Simulation summary

Crystal, Symmetry, Functional, Energy of formation [eV/atom]
Au6ZnSb, "C2/m, #12", r²SCAN, -0.01
Na2MgPuCl8, "P2/m, #10", r2SCAN+rVV10, -2.13
TiNb2B2, P4/mbm, r²SCAN, -0.72
CaMg2Zn9, "R-3m, #166", r²SCAN, -0.22
C13H17N7O, "P-1, #2", r2SCAN+rVV10, -0.11
Rh4Cu15Au, "P4/mmm, #123", r²SCAN, 0.02
Ni2Ir, "Cmcm, #63", r²SCAN, 0.03
Ba7Al4Ge9, Fmm2, r²SCAN, -0.62
cadmium diphosphate, "P-1, #2", r²SCAN, -2.13
LaZn12, "I4/mmm, #139", r²SCAN, -0.22
Ba3Au8Bi3, "C2/m, #12", r2SCAN+rVV10, -0.53
Dy2TmN3, "P-3m1, #164", r²SCAN, -2.04
C20H8NiS12, P-1, r2SCAN+rVV10, 0.13
SrAgScTe2Se, "Cmcm, #63", r2SCAN+rVV10, -1.39
Na2UTe3, "C2/m, #12", r2SCAN+rVV10, -1.13
AgIrF5, C2/c, r²SCAN, -1.56
La6Mg3N, "R-3m, #166", r²SCAN, -0.32
Mg12InSn3, "P4/mmm, #123", r²SCAN, -0.13
CaIn2Te4, "Cccm, #66", r2SCAN+rVV10, -0.82
Y9In3C2, "P-3m1, #164", r²SCAN, -0.60
LaNiGeSi2, "I4mm, #107", r²SCAN, -0.64
KCoP3O9, "P-6c2, #188", r2SCAN+U, -2.35
CaAlCl5, C2/c, r2SCAN+rVV10, -2.21
EuVSiO5, "P-1, #2", r2SCAN+U, -3.11